When neutral Sc(As) (site 2 of 2) in monoclinic As3S2Sc6Se (C2/m) (36-atom cell, μi = μi(pure element)) is calculated with PET-OMAD-S (machine-learned potential), the formation energy is 5.26 eV.
We ran DFT (PBEsol) on a (10-10)-oriented surface of trigonal CdPb5S6 (P-3m1) (film 7.1 angstroms in thickness) and found that its ionization potential is 5.05 eV.